First-principles data

At the r2SCAN molecular dynamics level, the recoil ejection of GeF from the surface of p(2×2)-reconstructed Ge(100) slab (initially adsorbate-free, tilted dimers) with F added at a surface density of 1.6 nm⁻² (T = 0 K, supercell area 1.28 nm², one trajectory following a 5.713 eV outward normal recoil of the whole GeF species, with its Ge atom 1.68 Å deeper than the topmost atom and 3 Ge–Ge bonds to the surface) shows a sum of the sphere-projected local magnetic moments on the GeF at 15.78 fs of 0.00 Bohr magnetons, a sum of the sphere-projected local magnetic moments on the GeF at 33.19 fs of 0.00 Bohr magnetons, a sum of the sphere-projected local magnetic moments on the GeF at 52.72 fs of 0.17 Bohr magnetons, a sum of the sphere-projected local magnetic moments on the GeF at 75.6 fs of 0.19 Bohr magnetons, a sum of the sphere-projected local magnetic moments on the GeF at 105.02 fs of 0.18 Bohr magnetons and a sum of the sphere-projected local magnetic moments on the GeF at 134.44 fs of 0.19 Bohr magnetons.